{"formula": "ZrTaN2", "sg": "P4/mmm", "xc": "AM05", "DOS near E_F (about ±0.2 eV) [states/eV per atom]": 0.397, "mean Fermi velocity ⟨v_F⟩ [10⁵ m/s]": 9.213}